transition-state theory on RPBE gives a single Ru adatom on fcc Co(100) (remark: the same calculation in r2SCAN+rVV10 missed its lab check on barriers; the prefactor is assumed, and may be tenfold off) a single-path rate of place exchange between adatom and surface atom at 25 °C of 1.6e-05 s⁻¹, a single-path rate of place exchange between adatom and surface atom at 100 °C of 0.047 s⁻¹, a single-path rate of place exchange between adatom and surface atom at 250 °C of 410 s⁻¹ and a single-path rate of place exchange between adatom and surface atom at 400 °C of 63000 s⁻¹. dielectric-dependent range-separated hybrid r2SCAN predicts that As on S's site in free-standing monolayer 2H-MoS2 (remark: such values missed their lab check) has a (+/0) defect level above the top of the valence band of 0.12 eV, a (+/0) defect level below the bottom of the conduction band of 2.64 eV, an absolute (+1/0) transition level (vacuum level = 0) of -6.54 eV, a (0/-) defect level above the top of the valence band of 0.98 eV, a (0/-) defect level below the bottom of the conduction band of 1.77 eV and an absolute (0/-1) transition level (vacuum level = 0) of -5.68 eV.